{"formula": "(010)-oriented ordered Hg0.25Zn0.75S0.25Te0.75 surface", "sg": "Amm2, no. 38", "case": "thickness t = 12.7 Å", "xc": "PBEsol", "surface formation energy [J m-2]": 0.4}
{"formula": "ordered In0.5Ga0.5As0.75Sb0.25", "sg": "Fmm2, no. 42", "case": "point defect Ge_Sb, 1/4 substitution", "xc": "PET-OMat-S+D3(BJ) (machine-learned potential)", "substitutional energy [eV]": 0.4}
{"formula": "LiZrPdAl", "sg": "F-43m", "case": "Be substituting for Li, 1 in 8", "xc": "r²SCAN+D3(BJ)-ATM", "substitutional energy [eV]": 0.8}
{"formula": "BaAg2BSe4", "sg": "I-42m", "case": "(100) surface, 10.2 Å film", "xc": "PBEsol", "near-Fermi-level density of states (DOS, window half-width ≈ 0.2 eV) [states/eV per atom]": 0.399}
{"formula": "SrNiCuSi", "sg": "P-6m2, no. 187", "xc": "r2SCAN", "volume per atom [Å^3/atom]": 19}
{"formula": "(11-20)-oriented MgO surface", "sg": "P63mc, no. 186", "case": "thickness t = 4.9 Å", "measured": "MgO (rocksalt, Fm-3m): electron affinity = 0.85 eV (300 K)", "xc": "HISS", "EA [eV]": 1.9}
{"formula": "HfZr3CN2", "sg": "C2, no. 5", "xc": "LDA", "calculated energy band gap [eV]": 0.0}
{"formula": "CuInTe2", "sg": "Pmn21", "xc": "BEEF-vdW", "near-Fermi-level density of states (DOS, window half-width ≈ 0.4 eV) [states/eV per atom]": 0.118}
{"formula": "TiS", "sg": "P-6m2, no. 187", "case": "point defect Cl_S, 1/27 substitution", "xc": "r²SCAN+D3(BJ)", "substitutional energy [eV]": 1.4}
{"formula": "GaO", "sg": "Immm", "case": "(010) surface, 9.9 Å film", "xc": "HISS", "EA [eV]": 2.3}
{"formula": "(100)-oriented ScPd7Ga2 surface", "sg": "I4/mmm, no. 139", "case": "thickness t = 8.0 Å", "xc": "HSE06", "remark": "doubtful: it includes the strain energy of another functional's geometry", "surface formation energy [J m-2]": 1.5}
{"formula": "LaAg4Al2", "sg": "I4/mmm", "case": "(100) surface, 7.0 Å film", "xc": "r2SCAN", "remark": "doubtful", "near-Fermi-level density of states (DOS, window half-width ≈ 0.2 eV) [states/eV per atom]": 0.495}
{"formula": "(100)-oriented marcasite FeS2 surface", "case": "thickness t = 6.6 Å", "xc": "rSCAN", "remark": "doubtful: it includes the strain energy of another functional's geometry", "surface formation energy [J m-2]": 2.1}
{"formula": "SiTeI", "sg": "C2/m", "case": "Se substituting for Te, 8.33% Se", "xc": "HSE06+D3(BJ)", "remark": "doubtful: differences from other cells or methods may come from unequal k-meshes, smearings or other settings", "calculated largest spacing between adjacent energy levels near the Fermi level [eV]": 1.713, "calculated energy separation between the highest filled and lowest empty states [eV]": 1.713}
{"formula": "Co4P4TeSe3", "sg": "Pc", "xc": "SOGGA", "volume per atom [Å^3/atom]": 15}
{"formula": "Y3Sc2AlN6", "sg": "C2/m", "xc": "HISS", "remark": "doubtful", "electron effective mass m* [m_e]": 0.30}